rock-salt lutetium bismuthide (Fm-3m) by DFT (r2SCAN) → calculated density 10.69 g/cm³, atomisation energy per atom 4.22 eV/atom, density of states at the Fermi level 0.111 per eV per atom
Cs₅V₂As₄ (I222) by r2SCAN+rVV10 → calculated density 4.28 g/cm³, decomposition energy ΔE_d (compound minus competing phases) 36 meV/atom, atomisation energy per atom 2.95 eV/atom
Eu₃IBrF₄ (I4mm) by r2SCAN+rVV10 → calculated density 6.53 g/cm³, decomposition energy ΔE_d (compound minus competing phases) 16 meV/atom, atomisation energy per atom 5.02 eV/atom
YPd₃S₄ (Pm-3n), spin-paired calculation by DFT (r2SCAN) → calculated density 6.00 g/cm³, atomisation energy per atom 4.58 eV/atom, density of states at the Fermi level 0.42 per eV per atom
ErCuSn (F-43m) by DFT (PBE) → calculated density 8.71 g/cm³, density of states at the Fermi level 0.15 per eV per atom
LiCaAgC4 (Cm) by DFT (r2SCAN) → calculated density 2.84 g/cm³, decomposition energy ΔE_d (compound minus competing phases) 369 meV/atom, atomisation energy per atom 5.06 eV/atom
BaMgSn5 (Cc) by DFT (PBE) → calculated density 4.98 g/cm³, decomposition energy ΔE_d (compound minus competing phases) 61 meV/atom, atomisation energy per atom 3.00 eV/atom
NbNTe (Pmmn) by DFT (r2SCAN) → calculated density 5.87 g/cm³, density of states at the Fermi level 0.183 per eV per atom